Relaxed structures from a DFT study of these cases:
- GaCl3 adsorbed on a full inhibitor layer of aniline (bound by aniline + OH* → C6H6N* + H2O; 4.5 per nm²) on amorphous Al2O3 with 7.2 OH per nm²
- the reaction GaCl3 → GaCl2* + Cl* at a full inhibitor layer of aniline (bound by aniline + OH* → C6H6N* + H2O; 4.5 per nm²) on amorphous Al2O3 with 7.2 OH per nm²
- the reaction O-H* + GaCl3 → O-GaCl2* + HCl at a full inhibitor layer of aniline (bound by aniline + OH* → C6H6N* + H2O; 4.5 per nm²) on amorphous Al2O3 with 7.2 OH per nm²
- the reaction [C6H6N]* + GaCl3 → Cl* + [C6H6N]GaCl2 at a full inhibitor layer of aniline (bound by aniline + OH* → C6H6N* + H2O; 4.5 per nm²) on amorphous Al2O3 with 7.2 OH per nm²
- GaCl3 adsorbed on a full inhibitor layer of aniline (bound by aniline + OH* → C6H6N* + H2O; 4.5 per nm²), less one molecule per cell, on amorphous Al2O3 with 7.2 OH per nm²
- the reaction GaCl3 → GaCl2* + Cl* at a full inhibitor layer of aniline (bound by aniline + OH* → C6H6N* + H2O; 4.5 per nm²), less one molecule per cell, on amorphous Al2O3 with 7.2 OH per nm²
- the reaction O-H* + GaCl3 → O-GaCl2* + HCl at a full inhibitor layer of aniline (bound by aniline + OH* → C6H6N* + H2O; 4.5 per nm²), less one molecule per cell, on amorphous Al2O3 with 7.2 OH per nm²
- the reaction [C6H6N]* + GaCl3 → Cl* + [C6H6N]GaCl2 at a full inhibitor layer of aniline (bound by aniline + OH* → C6H6N* + H2O; 4.5 per nm²), less one molecule per cell, on amorphous Al2O3 with 7.2 OH per nm²

They can include metastable forms and reference structures, such as a clean host or a free molecule. Learned potentials proposed many of the starting structures, and made any amorphous part.

A slab (Al36C24Cl3GaH34N4O57), relaxed in r2SCAN+rVV10 with the first 52 atoms held:
159
Lattice="10.3634 0 0 -0.0736 10.699 0 0 0 30" pbc="T T F"
H 0.559 4.656 6
H 9.607 0.713 6.199
H 5.632 10.403 6.731
O 0.467 5.129 6.829
O 9.748 10.666 6.761
H 9.216 6.821 7.071
O 5.081 10.394 7.52
H 5.85 3.325 7.611
H 1.074 0.032 7.696
O 8.667 6.339 7.703
O 9.895 2.857 7.856
O 7.309 9.059 7.923
O 7.394 1.112 8.008
O 5.21 2.731 8.013
O 2.407 3.369 8.13
Al 9.449 4.684 8.081
Al 1.776 5.05 8.104
O 2.843 6.349 8.106
Al 8.641 10.293 8.097
O 1.708 0.529 8.281
Al 1.059 2.227 8.485
Al 5.694 1.061 8.626
O 7.882 4.029 8.639
O 9.609 8.793 8.656
Al 8.473 2.212 8.85
Al 5.698 9.097 8.78
Al 8.071 7.672 8.858
O 3.776 9.044 9.201
Al 3.864 3.176 9.336
O 0.419 4.942 9.326
O 9.387 0.712 9.424
Al 3.141 7.388 9.432
O 4.031 1.361 9.509
O 6.329 7.542 9.528
Al 2.936 10.63 9.5
O 5.972 10.427 9.972
Al 6.879 4.149 10.114
O 0.801 2.328 10.245
O 5.134 4.168 10.174
Al 10.305 8.272 10.16
O 1.593 7.613 10.329
O 9.011 7.104 10.36
O 7.605 2.534 10.503
O 2.728 4.054 10.619
Al 0.226 0.58 10.739
O 4.096 6.629 10.674
Al 0.954 4.024 10.781
O 1.936 10.629 10.955
O 7.274 5.504 11.122
Al 5.875 6.843 11.183
O 9.971 9.604 11.252
Al 4.009 4.947 11.604
Al 5.89 10.13 11.635
Al 8.897 5.93 11.697
O 10.013 4.502 11.896
Al 8.048 1.822 12.091
Al 2.022 7.236 12.075
O 9.74 1.278 12.222
O 6.377 8.469 12.202
O 4.399 10.597 12.481
O 6.875 0.592 12.579
O 5.237 5.963 12.613
O 0.286 7.39 12.597
O 4.57 3.52 12.69
O 2.51 5.636 12.666
Al 2.571 10.411 12.667
Al 10.15 9.102 12.897
O 2.748 8.558 13.004
O 7.753 3.115 13.286
O 2.308 1.464 13.359
O 8.597 5.891 13.484
O 0.923 10.225 13.54
Al 0.376 1.201 13.748
Al 6.059 3.39 13.727
Al 9.532 4.283 13.744
Al 3.585 2.543 13.752
Al 7.122 8.488 13.872
O 8.872 8.552 13.949
Al 5.454 0.233 14.008
Al 5.161 6.178 14.317
Al 9.912 6.928 14.321
O -0.013 2.827 14.356
O 0.476 5.377 14.437
O 5.158 1.92 14.475
Al 2.222 5.463 14.466
O 2.962 3.837 14.833
O 6.524 7.166 14.814
O 4.04 9.934 14.848
O 6.723 9.995 14.787
O 6.025 4.706 14.865
O 3.551 6.687 14.883
Al 2.854 8.39 14.873
O 1.026 7.85 15.034
O 9.501 0.694 15.076
O 8.667 4.237 15.64
Al 7.435 5.677 15.588
Al 9.207 2.402 15.725
H 2.761 3.6 15.754
H 3.963 9.978 15.831
Al 8.085 10.533 15.826
H 1.837 1.766 15.985
H 6.733 1.864 16.02
O 9.045 6.675 15.985
H 0.971 7.927 15.999
N 7.558 1.554 16.535
H 8.825 7.532 16.465
N 2.652 9.032 16.688
H 2.061 9.861 16.699
H 4.003 1.07 16.981
Ga 9.949 4.889 17.006
Cl 1.763 5.416 17.005
N 8.603 9.245 17.047
C 1.997 1.836 17.057
H 9.601 9.281 17.246
N 10.139 2.846 17.321
H 5.657 3.183 17.445
H 5.971 9.537 17.417
H 4.235 7.072 17.535
C 3.198 1.415 17.621
Cl 6.538 5.899 17.55
C 7.3 1.887 17.912
C 0.977 2.336 17.869
C 2.706 8.514 17.98
H 9.452 2.82 18.08
C 6.272 2.762 18.233
C 3.579 7.469 18.298
C 7.902 9.105 18.273
C 6.527 9.341 18.333
H 8.922 0.706 18.703
H 1.255 9.886 18.793
C 8.114 1.389 18.933
C 3.374 1.428 18.997
Cl 9.451 5.445 19.035
C 1.91 9.043 19.007
C 1.166 2.362 19.253
H 4.303 1.082 19.429
H 9.64 8.547 19.404
C 8.58 8.774 19.447
C 5.863 9.314 19.55
C 6.054 3.136 19.553
C 3.627 6.95 19.58
H 4.797 9.503 19.58
C 2.349 1.898 19.808
H 5.259 3.837 19.773
H 4.329 6.151 19.79
H 0.382 2.768 19.882
C 7.879 1.749 20.252
C 1.969 8.523 20.294
C 6.849 2.628 20.569
C 2.82 7.464 20.59
C 7.905 8.722 20.657
C 6.546 9.011 20.72
H 2.476 1.913 20.884
H 8.506 1.331 21.03
H 1.341 8.951 21.068
H 6.677 2.921 21.596
H 2.862 7.056 21.592
H 8.449 8.454 21.555
H 6.018 8.98 21.665

A slab (Al36C24H34N4O57), relaxed in r2SCAN+rVV10 with the first 52 atoms held:
155
Lattice="10.3634 0 0 -0.0736 10.699 0 0 0 30" pbc="T T F"
H 0.559 4.656 6
H 9.607 0.713 6.199
H 5.632 10.403 6.731
O 0.467 5.129 6.829
O 9.748 10.666 6.761
H 9.216 6.821 7.071
O 5.081 10.394 7.52
H 5.85 3.325 7.611
H 1.074 0.032 7.696
O 8.667 6.339 7.703
O 9.895 2.857 7.856
O 7.309 9.059 7.923
O 7.394 1.112 8.008
O 5.21 2.731 8.013
O 2.407 3.369 8.13
Al 9.449 4.684 8.081
Al 1.776 5.05 8.104
O 2.843 6.349 8.106
Al 8.641 10.293 8.097
O 1.708 0.529 8.281
Al 1.059 2.227 8.485
Al 5.694 1.061 8.626
O 7.882 4.029 8.639
O 9.609 8.793 8.656
Al 8.473 2.212 8.85
Al 5.698 9.097 8.78
Al 8.071 7.672 8.858
O 3.776 9.044 9.201
Al 3.864 3.176 9.336
O 0.419 4.942 9.326
O 9.387 0.712 9.424
Al 3.141 7.388 9.432
O 4.031 1.361 9.509
O 6.329 7.542 9.528
Al 2.936 10.63 9.5
O 5.972 10.427 9.972
Al 6.879 4.149 10.114
O 0.801 2.328 10.245
O 5.134 4.168 10.174
Al 10.305 8.272 10.16
O 1.593 7.613 10.329
O 9.011 7.104 10.36
O 7.605 2.534 10.503
O 2.728 4.054 10.619
Al 0.226 0.58 10.739
O 4.096 6.629 10.674
Al 0.954 4.024 10.781
O 1.936 10.629 10.955
O 7.274 5.504 11.122
Al 5.875 6.843 11.183
O 9.971 9.604 11.252
Al 4.009 4.947 11.604
Al 5.862 10.109 11.639
Al 8.901 5.921 11.706
O 10.064 4.531 11.954
Al 8.003 1.803 12.088
Al 1.997 7.282 12.078
O 9.723 1.304 12.223
O 6.357 8.457 12.22
O 4.373 10.558 12.511
O 6.861 0.542 12.582
O 2.49 5.662 12.566
O 5.244 5.958 12.616
O 0.28 7.412 12.641
Al 2.536 10.402 12.678
O 4.48 3.58 12.78
Al 10.103 9.118 12.897
O 2.729 8.554 13.068
O 7.604 3.109 13.168
O 2.314 1.415 13.349
O 8.622 5.895 13.508
O 0.876 10.23 13.538
Al 6.004 3.382 13.744
Al 0.342 1.199 13.758
Al 3.52 2.539 13.808
Al 9.701 4.311 13.835
Al 7.095 8.541 13.907
O 8.838 8.569 13.939
Al 5.416 0.231 14.022
Al 2.263 5.421 14.301
Al 5.162 6.185 14.317
O 0.225 2.859 14.406
Al 9.95 7.008 14.421
O 5.099 1.918 14.487
O 0.559 5.487 14.522
O 2.62 3.742 14.791
O 6.52 7.162 14.815
O 6.689 10.036 14.83
H 1.68 3.366 14.883
O 6.036 4.731 14.905
O 3.516 6.589 14.853
Al 2.853 8.348 14.949
O 4.069 9.849 14.933
O 9.409 0.828 15.029
Al 7.663 5.616 15.114
O 0.992 7.985 15.146
O 8.648 4.133 15.357
Al 9.294 2.523 15.839
Al 8.094 0.004 15.858
H 6.787 2.081 15.918
O 8.892 6.722 15.921
H 4.297 9.784 15.878
H 1.901 1.512 16.024
H 0.889 8.045 16.107
H 8.594 7.561 16.324
N 7.506 1.709 16.536
N 2.914 8.616 16.825
H 4.085 0.914 16.951
C 2.048 1.546 17.099
H 5.772 3.627 17.142
H 3.269 5.966 17.067
N 8.481 9.419 17.076
H 2.729 9.58 17.095
H 9.456 9.346 17.349
N 10.202 2.528 17.431
C 3.277 1.175 17.63
H 5.917 10.022 17.569
C 2.646 6.402 17.836
C 2.421 7.793 17.832
C 1.012 2.023 17.927
C 7.123 2.114 17.852
C 6.218 3.166 18.017
C 7.644 8.816 18.032
H 9.641 2.897 18.19
C 6.303 9.198 18.164
H 2.316 4.524 18.8
C 2.129 5.593 18.836
H 9.155 7.47 18.763
H 8.377 0.693 18.866
C 8.122 7.788 18.856
C 1.682 8.33 18.906
H 1.52 9.405 18.947
C 3.508 1.175 18.999
C 7.68 1.514 18.983
C 5.472 8.575 19.083
H 4.442 8.897 19.172
C 1.254 1.988 19.319
C 5.884 3.618 19.287
H 4.475 0.896 19.398
H 5.18 4.435 19.391
C 2.467 1.569 19.837
C 7.285 7.167 19.771
C 1.395 6.137 19.886
C 1.191 7.513 19.916
C 5.953 7.551 19.891
H 0.466 2.325 19.987
C 7.34 1.971 20.25
C 6.447 3.026 20.411
H 7.679 6.366 20.387
H 5.297 7.066 20.603
H 0.998 5.502 20.667
H 0.629 7.96 20.729
H 2.612 1.57 20.912
H 7.775 1.49 21.118
H 6.185 3.375 21.402

A slab (Al36C18ClH28N3O57), relaxed in r2SCAN+rVV10 with the first 52 atoms held:
143
Lattice="10.3634 0 0 -0.0736 10.699 0 0 0 30" pbc="T T F"
H 0.559 4.656 6
H 9.607 0.713 6.199
H 5.632 10.403 6.731
O 0.467 5.129 6.829
O 9.748 10.666 6.761
H 9.216 6.821 7.071
O 5.081 10.394 7.52
H 5.85 3.325 7.611
H 1.074 0.032 7.696
O 8.667 6.339 7.703
O 9.895 2.857 7.856
O 7.309 9.059 7.923
O 7.394 1.112 8.008
O 5.21 2.731 8.013
O 2.407 3.369 8.13
Al 9.449 4.684 8.081
Al 1.776 5.05 8.104
O 2.843 6.349 8.106
Al 8.641 10.293 8.097
O 1.708 0.529 8.281
Al 1.059 2.227 8.485
Al 5.694 1.061 8.626
O 7.882 4.029 8.639
O 9.609 8.793 8.656
Al 8.473 2.212 8.85
Al 5.698 9.097 8.78
Al 8.071 7.672 8.858
O 3.776 9.044 9.201
Al 3.864 3.176 9.336
O 0.419 4.942 9.326
O 9.387 0.712 9.424
Al 3.141 7.388 9.432
O 4.031 1.361 9.509
O 6.329 7.542 9.528
Al 2.936 10.63 9.5
O 5.972 10.427 9.972
Al 6.879 4.149 10.114
O 0.801 2.328 10.245
O 5.134 4.168 10.174
Al 10.305 8.272 10.16
O 1.593 7.613 10.329
O 9.011 7.104 10.36
O 7.605 2.534 10.503
O 2.728 4.054 10.619
Al 0.226 0.58 10.739
O 4.096 6.629 10.674
Al 0.954 4.024 10.781
O 1.936 10.629 10.955
O 7.274 5.504 11.122
Al 5.875 6.843 11.183
O 9.971 9.604 11.252
Al 4.009 4.947 11.604
Al 5.863 10.104 11.634
Al 8.899 5.925 11.706
O 10.068 4.542 11.951
Al 8.003 1.806 12.09
Al 2.001 7.284 12.085
O 9.723 1.309 12.209
O 6.362 8.454 12.209
O 4.375 10.557 12.5
O 6.858 0.541 12.581
O 2.5 5.663 12.577
O 5.239 5.966 12.626
O 0.283 7.414 12.643
Al 2.54 10.402 12.675
O 4.472 3.588 12.786
Al 10.11 9.121 12.898
O 2.73 8.554 13.083
O 7.59 3.108 13.165
O 2.317 1.419 13.338
O 8.627 5.9 13.51
O 0.879 10.24 13.529
Al 0.361 1.218 13.736
Al 5.997 3.388 13.749
Al 3.517 2.54 13.811
Al 9.716 4.33 13.829
Al 7.095 8.527 13.892
O 8.836 8.574 13.932
Al 5.434 0.239 14.001
Al 2.275 5.412 14.31
Al 5.15 6.185 14.333
O 0.232 2.879 14.368
Al 9.952 7.017 14.429
O 5.098 1.916 14.478
O 0.571 5.502 14.527
O 2.62 3.729 14.814
O 6.518 7.159 14.809
O 6.693 10.021 14.816
H 1.674 3.353 14.899
O 6.035 4.731 14.914
O 3.504 6.595 14.897
O 4.089 9.854 14.923
O 9.406 0.856 14.973
Al 2.832 8.37 14.976
Al 7.66 5.615 15.117
O 0.975 8.016 15.145
O 8.657 4.131 15.349
Al 9.289 2.525 15.821
Al 8.052 10.685 15.797
H 6.862 2.085 15.904
O 8.893 6.71 15.922
H 4.349 9.845 15.856
H 0.816 8.192 16.083
H 8.645 7.534 16.382
N 7.561 1.681 16.526
N 2.854 8.732 16.838
H 1.91 6.19 16.939
H 6.031 8.891 17.05
N 8.642 9.463 17.018
H 5.13 2.593 17.111
H 3.006 9.696 17.116
H 9.604 9.621 17.305
Cl 0.305 2.493 17.478
C 6.967 1.738 17.832
C 1.868 6.736 17.873
C 2.33 8.063 17.94
C 5.661 2.211 17.978
C 6.558 8.594 17.95
C 7.932 8.846 18.063
H 8.673 0.921 18.847
H 1.01 5.071 18.896
H 4.809 7.763 18.859
C 7.655 1.273 18.95
C 1.367 6.09 18.997
C 5.872 7.945 18.968
C 5.043 2.195 19.222
C 8.596 8.415 19.216
C 2.253 8.706 19.191
H 4.029 2.568 19.317
H 9.666 8.58 19.307
H 2.614 9.727 19.277
C 6.538 7.527 20.113
C 7.027 1.252 20.188
C 1.318 6.734 20.226
C 7.904 7.764 20.226
C 5.72 1.705 20.331
C 1.768 8.049 20.31
H 6 7.017 20.903
H 7.566 0.869 21.045
H 0.933 6.224 21.1
H 8.445 7.433 21.105
H 5.237 1.68 21.3
H 1.738 8.574 21.258
